We ran DFT (PBEsol) on an Al monomer on Ti(0001) (remark: the program warned about an electronic state) and found that its nearest-neighbor Ti distance at the saddle point of the minimum-barrier hop is 2.47 Å, its hTS of the easiest hop (zero at the clean surface's outermost atom) is 1.94 Å and its unsigned Hirshfeld spin moment of the adatom in the transition state for the easiest hop is 0.01 μB.